Computed values

When La₅NS₄(100) surface (I4/mmm, #139) (8.1 Å thick) is calculated with PET-OMat-S (machine-learned potential), the surface formation energy is 0.75 J/m². When NiPtBi₂(11-20) surface (P-3m1, #164) (10.7 Å thick) is calculated with PBEsol, the surface formation energy is 0.86 J/m². We ran MACE-MPA-0 (machine-learned potential) on YPd₅Al₂(100) surface (I4/mmm, #139) (4.1 Å thick) and found that its surface formation energy is 1.34 J/m². When Pt₄Pd₃(100) surface (Immm, #71) (6.9 Å thick) is calculated with r²SCAN+SOC (remark: doubtful: it includes the strain energy of another functional's geometry), the surface formation energy is 1.96 J/m². We ran HSE06 on B2 OsAl(110) surface (12.7 Å thick) (remark: doubtful: it includes the strain energy of another functional's geometry) and found that its surface formation energy is 2.70 J/m². We ran SevenNet-0 (machine-learned potential) on NiO₂F(110) surface (C222₁, #20) (4.0 Å thick) and found that its surface formation energy is 0.36 J/m². We ran SevenNet-0 (machine-learned potential) on LiInSi₂O₆ pyroxene(001) surface (10.1 Å thick) and found that its surface formation energy is 1.15 J/m². When Hf₃Mn₂Pd(110) surface (P4/mmm, #123) (4.5 Å thick) is calculated with r²SCAN+rVV10 (remark: doubtful: it includes the strain energy of another functional's geometry), the surface formation energy is 1.95 J/m².